First-principles data

FeNbO4 [P21/c] by a learned potential, harmonic, on a structure that the potential relaxed and DFT didn't → lowest optical phonon at Γ (negative if imaginary) by a learned potential -79 cm⁻¹, highest phonon at Γ without the LO shift by a learned potential 855 cm⁻¹, lowest phonon among the waves that double the cell (negative if imaginary) by a learned potential -64 cm⁻¹, most imaginary phonon (negative, or 0 if there is none) by a learned potential -79 cm⁻¹, top of the phonon spectrum by a learned potential 857 cm⁻¹ [experiment: FeNbO4 (monoclinic, P2/c): highest zone-centre phonon = 818 cm⁻¹ (Ag, highest Raman-active mode, Raman spectroscopy)]
WO3 [P63/mcm] by a learned potential, harmonic, on a structure that the potential relaxed and DFT didn't → lowest optical phonon at Γ (negative if imaginary) by a learned potential -190 cm⁻¹, highest phonon at Γ without the LO shift by a learned potential 1068 cm⁻¹, lowest phonon among the waves that double the cell (negative if imaginary) by a learned potential -133 cm⁻¹, most imaginary phonon (negative, or 0 if there is none) by a learned potential -190 cm⁻¹, top of the phonon spectrum by a learned potential 1069 cm⁻¹
ScTaCN [P4/nmm] by a learned potential, harmonic, on a structure that the potential relaxed and DFT didn't → lowest optical phonon at Γ (negative if imaginary) by a learned potential 131 cm⁻¹, highest phonon at Γ without the LO shift by a learned potential 637 cm⁻¹, lowest phonon among the waves that double the cell (negative if imaginary) by a learned potential 67 cm⁻¹, most imaginary phonon (negative, or 0 if there is none) by a learned potential 0 cm⁻¹, top of the phonon spectrum by a learned potential 690 cm⁻¹, mean phonon frequency by a learned potential 395 cm⁻¹
orthorhombic LaYO3 [Pnma] by a learned potential, harmonic, on a structure that the potential relaxed and DFT didn't → lowest optical phonon at Γ (negative if imaginary) by a learned potential 73 cm⁻¹, highest phonon at Γ without the LO shift by a learned potential 621 cm⁻¹, lowest phonon among the waves that double the cell (negative if imaginary) by a learned potential -6 cm⁻¹, top of the phonon spectrum by a learned potential 621 cm⁻¹
La4RhH12 [Im-3m] by a learned potential, harmonic, on a structure that the potential relaxed and DFT didn't → lowest optical phonon at Γ (negative if imaginary) by a learned potential 52 cm⁻¹, highest phonon at Γ without the LO shift by a learned potential 1445 cm⁻¹, lowest phonon among the waves that double the cell (negative if imaginary) by a learned potential 53 cm⁻¹, most imaginary phonon (negative, or 0 if there is none) by a learned potential 0 cm⁻¹, top of the phonon spectrum by a learned potential 1445 cm⁻¹, mean phonon frequency by a learned potential 644 cm⁻¹
Rh4Pt4Si3B [P-43m], element: B by a learned potential, harmonic, on a structure that the potential relaxed and DFT didn't → lowest optical phonon at Γ (negative if imaginary) by a learned potential 59 cm⁻¹, highest phonon at Γ without the LO shift by a learned potential 419 cm⁻¹, lowest phonon among the waves that double the cell (negative if imaginary) by a learned potential 39 cm⁻¹, most imaginary phonon (negative, or 0 if there is none) by a learned potential 0 cm⁻¹, top of the phonon spectrum by a learned potential 419 cm⁻¹, mean phonon frequency by a learned potential 221 cm⁻¹
NiNbSbO6 [P-421m] by a learned potential, harmonic, on a structure that the potential relaxed and DFT didn't → lowest optical phonon at Γ (negative if imaginary) by a learned potential -31 cm⁻¹, highest phonon at Γ without the LO shift by a learned potential 899 cm⁻¹, lowest phonon among the waves that double the cell (negative if imaginary) by a learned potential -40 cm⁻¹, most imaginary phonon (negative, or 0 if there is none) by a learned potential -40 cm⁻¹, top of the phonon spectrum by a learned potential 908 cm⁻¹
Na4Li2Fe3P4O16 [I-42d] by a learned potential, harmonic, on a structure that the potential relaxed and DFT didn't → lowest optical phonon at Γ (negative if imaginary) by a learned potential 43 cm⁻¹, highest phonon at Γ without the LO shift by a learned potential 1139 cm⁻¹, lowest phonon among the waves that double the cell (negative if imaginary) by a learned potential 46 cm⁻¹, most imaginary phonon (negative, or 0 if there is none) by a learned potential 0 cm⁻¹, top of the phonon spectrum by a learned potential 1143 cm⁻¹, mean phonon frequency by a learned potential 436 cm⁻¹
MgSnTe2 [R-3m] by a learned potential, harmonic, on a structure that the potential relaxed and DFT didn't → lowest optical phonon at Γ (negative if imaginary) by a learned potential 57 cm⁻¹, highest phonon at Γ without the LO shift by a learned potential 196 cm⁻¹, lowest phonon among the waves that double the cell (negative if imaginary) by a learned potential 37 cm⁻¹, most imaginary phonon (negative, or 0 if there is none) by a learned potential 0 cm⁻¹, top of the phonon spectrum by a learned potential 234 cm⁻¹, mean phonon frequency by a learned potential 104 cm⁻¹
Ca2CdAs2 [Cmc21], element: Cd by a learned potential, harmonic, on a structure that the potential relaxed and DFT didn't → lowest optical phonon at Γ (negative if imaginary) by a learned potential 71 cm⁻¹, highest phonon at Γ without the LO shift by a learned potential 252 cm⁻¹, lowest phonon among the waves that double the cell (negative if imaginary) by a learned potential 35 cm⁻¹, most imaginary phonon (negative, or 0 if there is none) by a learned potential 0 cm⁻¹, top of the phonon spectrum by a learned potential 260 cm⁻¹, mean phonon frequency by a learned potential 146 cm⁻¹
Ba2LaAu2Zn [P4/mmm] by a learned potential, harmonic, on a structure that the potential relaxed and DFT didn't → lowest optical phonon at Γ (negative if imaginary) by a learned potential 37 cm⁻¹, highest phonon at Γ without the LO shift by a learned potential 115 cm⁻¹, lowest phonon among the waves that double the cell (negative if imaginary) by a learned potential 19 cm⁻¹, most imaginary phonon (negative, or 0 if there is none) by a learned potential 0 cm⁻¹, top of the phonon spectrum by a learned potential 126 cm⁻¹, mean phonon frequency by a learned potential 71 cm⁻¹
B4CN2 [Imma] by a learned potential, harmonic, on a structure that the potential relaxed and DFT didn't → lowest optical phonon at Γ (negative if imaginary) by a learned potential 216 cm⁻¹, highest phonon at Γ without the LO shift by a learned potential 1279 cm⁻¹, lowest phonon among the waves that double the cell (negative if imaginary) by a learned potential 119 cm⁻¹, most imaginary phonon (negative, or 0 if there is none) by a learned potential 0 cm⁻¹, top of the phonon spectrum by a learned potential 1279 cm⁻¹, mean phonon frequency by a learned potential 783 cm⁻¹
SeO2 [P212121] by a learned potential, harmonic, on a structure that the potential relaxed and DFT didn't → lowest optical phonon at Γ (negative if imaginary) by a learned potential 48 cm⁻¹, highest phonon at Γ without the LO shift by a learned potential 993 cm⁻¹, lowest phonon among the waves that double the cell (negative if imaginary) by a learned potential 34 cm⁻¹, most imaginary phonon (negative, or 0 if there is none) by a learned potential 0 cm⁻¹, top of the phonon spectrum by a learned potential 1007 cm⁻¹, mean phonon frequency by a learned potential 372 cm⁻¹
Al2VO5 [Pnnm] by a learned potential, harmonic, on a structure that the potential relaxed and DFT didn't → lowest optical phonon at Γ (negative if imaginary) by a learned potential -446 cm⁻¹, highest phonon at Γ without the LO shift by a learned potential 1029 cm⁻¹, lowest phonon among the waves that double the cell (negative if imaginary) by a learned potential -445 cm⁻¹, most imaginary phonon (negative, or 0 if there is none) by a learned potential -447 cm⁻¹, top of the phonon spectrum by a learned potential 1029 cm⁻¹
Li2Lu2Y4N7 [R-3m] by a learned potential, harmonic, on a structure that the potential relaxed and DFT didn't → lowest optical phonon at Γ (negative if imaginary) by a learned potential 56 cm⁻¹, highest phonon at Γ without the LO shift by a learned potential 580 cm⁻¹, lowest phonon among the waves that double the cell (negative if imaginary) by a learned potential 31 cm⁻¹, most imaginary phonon (negative, or 0 if there is none) by a learned potential 0 cm⁻¹, top of the phonon spectrum by a learned potential 580 cm⁻¹, mean phonon frequency by a learned potential 318 cm⁻¹
ZnO3H4 [P31c] by a learned potential, harmonic, on a structure that the potential relaxed and DFT didn't → lowest optical phonon at Γ (negative if imaginary) by a learned potential 46 cm⁻¹, highest phonon at Γ without the LO shift by a learned potential 3685 cm⁻¹, lowest phonon among the waves that double the cell (negative if imaginary) by a learned potential 30 cm⁻¹, top of the phonon spectrum by a learned potential 3688 cm⁻¹, mean phonon frequency by a learned potential 1040 cm⁻¹, ratio of the lowest phonon gap's upper edge to its lower (1 if there is no gap) by a learned potential 1.09
KNaV2W2O12 [Pc] by a learned potential, harmonic, on a structure that the potential relaxed and DFT didn't → lowest optical phonon at Γ (negative if imaginary) by a learned potential 46 cm⁻¹, highest phonon at Γ without the LO shift by a learned potential 1001 cm⁻¹, lowest phonon among the waves that double the cell (negative if imaginary) by a learned potential -16 cm⁻¹, most imaginary phonon (negative, or 0 if there is none) by a learned potential -16 cm⁻¹, top of the phonon spectrum by a learned potential 1017 cm⁻¹
CoNiB2 [P21/m] by a learned potential, harmonic, on a structure that the potential relaxed and DFT didn't → lowest optical phonon at Γ (negative if imaginary) by a learned potential 197 cm⁻¹, highest phonon at Γ without the LO shift by a learned potential 801 cm⁻¹, lowest phonon among the waves that double the cell (negative if imaginary) by a learned potential 126 cm⁻¹, most imaginary phonon (negative, or 0 if there is none) by a learned potential 0 cm⁻¹, top of the phonon spectrum by a learned potential 802 cm⁻¹, mean phonon frequency by a learned potential 400 cm⁻¹
Si2OS3 [C2] by a learned potential, harmonic, on a structure that the potential relaxed and DFT didn't → lowest optical phonon at Γ (negative if imaginary) by a learned potential 114 cm⁻¹, highest phonon at Γ without the LO shift by a learned potential 980 cm⁻¹, lowest phonon among the waves that double the cell (negative if imaginary) by a learned potential 44 cm⁻¹, most imaginary phonon (negative, or 0 if there is none) by a learned potential 0 cm⁻¹, top of the phonon spectrum by a learned potential 1064 cm⁻¹, mean phonon frequency by a learned potential 374 cm⁻¹
Cr2TiO5 [C2/c] by a learned potential, harmonic, on a structure that the potential relaxed and DFT didn't → lowest optical phonon at Γ (negative if imaginary) by a learned potential 90 cm⁻¹, highest phonon at Γ without the LO shift by a learned potential 769 cm⁻¹, lowest phonon among the waves that double the cell (negative if imaginary) by a learned potential 67 cm⁻¹, most imaginary phonon (negative, or 0 if there is none) by a learned potential 0 cm⁻¹, top of the phonon spectrum by a learned potential 802 cm⁻¹, mean phonon frequency by a learned potential 416 cm⁻¹
Ca3SnF8 [Pm-3m] by a learned potential, harmonic, on a structure that the potential relaxed and DFT didn't → lowest optical phonon at Γ (negative if imaginary) by a learned potential 101 cm⁻¹, highest phonon at Γ without the LO shift by a learned potential 400 cm⁻¹, lowest phonon among the waves that double the cell (negative if imaginary) by a learned potential -66 cm⁻¹, most imaginary phonon (negative, or 0 if there is none) by a learned potential -66 cm⁻¹, top of the phonon spectrum by a learned potential 455 cm⁻¹
FeVO4 [I41md] by a learned potential, harmonic, on a structure that the potential relaxed and DFT didn't → lowest optical phonon at Γ (negative if imaginary) by a learned potential -277 cm⁻¹, highest phonon at Γ without the LO shift by a learned potential 808 cm⁻¹, lowest phonon among the waves that double the cell (negative if imaginary) by a learned potential -250 cm⁻¹, most imaginary phonon (negative, or 0 if there is none) by a learned potential -277 cm⁻¹, top of the phonon spectrum by a learned potential 831 cm⁻¹
Ca2TiNbO6 [P21/c] by a learned potential, harmonic, on a structure that the potential relaxed and DFT didn't → lowest optical phonon at Γ (negative if imaginary) by a learned potential 124 cm⁻¹, highest phonon at Γ without the LO shift by a learned potential 761 cm⁻¹, lowest phonon among the waves that double the cell (negative if imaginary) by a learned potential 89 cm⁻¹, most imaginary phonon (negative, or 0 if there is none) by a learned potential 0 cm⁻¹, top of the phonon spectrum by a learned potential 761 cm⁻¹, mean phonon frequency by a learned potential 345 cm⁻¹
CsHg2F6 [Fm-3m] by a learned potential, harmonic, on a structure that the potential relaxed and DFT didn't → lowest optical phonon at Γ (negative if imaginary) by a learned potential -213 cm⁻¹, highest phonon at Γ without the LO shift by a learned potential 437 cm⁻¹, lowest phonon among the waves that double the cell (negative if imaginary) by a learned potential -222 cm⁻¹, most imaginary phonon (negative, or 0 if there is none) by a learned potential -222 cm⁻¹, top of the phonon spectrum by a learned potential 459 cm⁻¹